Computed values

* Ta₄FeGa in P4/mcc, #124, temperature: 1600: PET-OMat, by classical dynamics mean αL (300–1600 K) from uMLIP molecular dynamics 9.0 ppm/°C
* ZrOsSi in Pnma, temperature: 1600: PET-MAD, by classical dynamics mean αL (300–1600 K) from uMLIP molecular dynamics 8.7 ppm/°C
* Ni₂B in I4/mcm, #140, temperature: 1600: PET-MAD, by classical dynamics mean αL (300–1600 K) from uMLIP molecular dynamics 14.7 ppm/°C
* Zr₃GaN in Cmcm, #63, temperature: 1600: PET-MAD, by classical dynamics mean αL (300–1600 K) from uMLIP molecular dynamics 9.1 ppm/°C
* Sc₃C₄ in P4/mnc, #128, temperature: 1600: PET-MAD, by classical dynamics mean αL (300–1600 K) from uMLIP molecular dynamics 10.8 ppm/°C